DFT results

When a Zn atom (bonded to 4 O; 2.93 Å from the defect) at interstitial H (charge -1; as H on metal; nearest metals Zn at 1.7 Å, In at 1.8 Å, Zn at 2.9 Å, Ga at 3.2 Å and In at 3.4 Å) in amorphous InGaZnO4 generated with a cooling rate of 270 K/ps is calculated with DFT-r2SCAN (remark: not checked against measurements; a learned potential made the glass; usually not the lowest form at this charge; includes a lasting rearrangement of the glass; without the cell's charged background, about 0.2 eV higher per unit of positive charge; with the core hole its sign may differ), the initial-state Zn 1s core-level shift (CLS) from the mean Zn binding energy in the defect-free film is 0.41 eV and the initial-state Zn 1s core-level binding energy shift relative to the same atom in the defect-free structure is 0.06 eV.